Calculated properties

formula & space group & case & method & result \\
\hline
Fe4CoBe20Al5 & I-4, #82 & - & r²SCAN & mass density 3.68 g/cm^3; formation energy with respect to competing phases 4 meV per atom; cohesive energy 4.13 eV atom⁻¹; electronic DOS g(E_F) 0.26 per eV per atom \\
Ti2TaVN6 & Ibca, #73 & non-spin-polarized & r²SCAN & mass density 6.48 g/cm^3; cohesive energy 6.31 eV atom⁻¹ \\
SrScZrN3 & I4mm & - & r²SCAN & mass density 4.77 g/cm^3; cohesive energy 6.02 eV atom⁻¹ \\
CuZrSbO5 & Cmc21 & - & r2SCAN+rVV10 & mass density 5.54 g/cm^3; formation energy with respect to competing phases 188 meV per atom; cohesive energy 5.43 eV atom⁻¹ \\
VMoSiO5 & C2/c, #15 & - & r2SCAN+U & mass density 4.48 g/cm^3 \\
CuOsO3 & C2/m, #12 & - & r2SCAN+U & mass density 7.13 g/cm^3; formation energy with respect to competing phases 123 meV per atom \\
Zr2NbN3 & R3m, #160 & - & r²SCAN & mass density 7.60 g/cm^3; formation energy with respect to competing phases 49 meV per atom; cohesive energy 7.06 eV atom⁻¹; electronic DOS g(E_F) 0.07 per eV per atom \\
CoGaNbO6 & C2, #5 & - & r2SCAN+U & mass density 5.45 g/cm^3 \\
AgCu2AsO4 & P-42c, #112 & - & r2SCAN+rVV10 & mass density 6.24 g/cm^3; formation energy with respect to competing phases 150 meV per atom; cohesive energy 4.00 eV atom⁻¹; electronic DOS g(E_F) 0.09 per eV per atom \\
SrCa2BiN & P4/mmm, #123 & - & r²SCAN & mass density 5.17 g/cm^3; cohesive energy 3.75 eV atom⁻¹ \\
La3Co4Ni11 & Cmmm & - & r²SCAN & mass density 8.41 g/cm^3; formation energy with respect to competing phases 41 meV per atom; cohesive energy 4.71 eV atom⁻¹; electronic DOS g(E_F) 0.73 per eV per atom \\
Ni2O(PO4) & I41/amd, #141 & - & r2SCAN+U & mass density 4.54 g/cm^3; formation energy with respect to competing phases 33 meV per atom; electronic DOS g(E_F) 0.20 per eV per atom \\
BaNi & Cmcm & - & r²SCAN & mass density 4.86 g/cm^3; cohesive energy 3.27 eV atom⁻¹; electronic DOS g(E_F) 0.517 per eV per atom \\
BaTi5Al3 & P21/m, #11 & - & r²SCAN & mass density 3.90 g/cm^3; formation energy with respect to competing phases 157 meV per atom; cohesive energy 4.20 eV atom⁻¹; electronic DOS g(E_F) 0.70 per eV per atom \\
Co2MnSiO6 & Pna21, #33 & - & r2SCAN+U & mass density 4.95 g/cm^3; formation energy with respect to competing phases 58 meV per atom \\
In7V4Se14 & P3 & - & r²SCAN & mass density 4.93 g/cm^3; formation energy with respect to competing phases 91 meV per atom; cohesive energy 3.57 eV atom⁻¹; electronic DOS g(E_F) 0.24 per eV per atom \\